{"compound": "La3Ni2S6", "space_group": "I4/mmm", "method": "hybrid DFT (HSE06)", "theoretical band gap [eV]": 0.00}
{"compound": "GdVO4", "space_group": "P4/nbm", "method": "HSE12s", "net magnetic moment [μB/atom]": 1.17}
{"compound": "BaPtO3", "space_group": "P6_322", "method": "r²SCAN+D3(BJ)", "formation energy [eV/atom]": -1.69}
{"compound": "Cd3MgS3Se", "space_group": "P4/mmm", "method": "hybrid DFT (HSE06)", "theoretical smallest direct gap [eV]": 1.690}